{"compound": "ZnHfO3 (zinc hafnium oxide)", "space_group": "R-3, rhombohedral", "method": "HSE06+BSE", "refractive index at 589 nm including excitonic effects": 2.175}
{"compound": "Au5PSi", "space_group": "P4/mmm, tetragonal", "method": "MACE-MPA-0 (machine-learned potential)", "remark": "without LO-TO splitting", "top zone-centre optical mode [1/cm]": 161}
{"compound": "AlAs2B5N4", "space_group": "P3m1, trigonal", "method": "PET-OMat-S (machine-learned potential)", "average volume per atom [Å3/atom]": 9}
{"compound": "VZr2TiN4 (vanadium zirconium titanium nitride)", "space_group": "Cmmm, orthorhombic", "method": "DFT (PBEsol)", "polycrystalline P-wave velocity [km/s]": 8.643, "transverse sound velocity vt of the polycrystalline aggregate [km/s]": 5.081, "θD from the mean sound velocity [K]": 764.4}
{"compound": "Li2CsI3", "space_group": "P-4m2", "system": "at 4 GPa", "method": "DFT (r2SCAN)", "lattice parameter along the a axis [Å]": 4.321, "lattice constant c [Å]": 10.23, "density [g/cm³]": 4.586, "average distance from each atom to its closest neighbor [Å]": 2.809, "⟨d⟩ from the Cs site to its 8 NNs [Å]": 3.716}
{"compound": "Cd4STe3", "space_group": "I-42m, tetragonal", "method": "PBEsol+D3", "conduction-band effective mass [m0]": 0.07}
{"compound": "NiFeSe2 (nickel iron selenide)", "space_group": "P-4m2, tetragonal", "method": "DFT (LDA)", "remark": "not the ground state", "average DOS within approximately ±0.2 eV of the Fermi level [states/eV per atom]": 0.925, "average Fermi velocity [10⁵ m/s]": 2.319, "degree of spin polarisation around EF [%]": 52.22, "maximum spin magnetic moment on a single atom [μB]": 1.527}
{"compound": "B1 InP", "system": "+1% (110) biaxial strain, out-of-plane dimension fixed", "method": "hybrid DFT (HSE06)", "computed VBM–CBM gap [eV]": 0.0, "observed": "unstrained InP (zincblende, F-43m): band gap 1.34 eV (300 K, direct)"}